{"formula": "MnCdCl4 (manganese cadmium chloride)", "case": "freestanding sheet, using the MgCdCl4 cell parameters", "xc": "DFT (PBEsol)", "theoretical electronic band gap [eV]": 1.87}
{"formula": "monoclinic WVSe4 (tungsten vanadium selenide)", "sg": "P21/c", "case": "in the ferromagnetic phase", "xc": "DFT (PBEsol)", "average DOS within approximately ±0.4 eV of the Fermi level [states/eV per atom]": 0.607, "spin polarization ratio near the Fermi energy [%]": -2.21, "largest on-site spin moment [μB]": 1.085}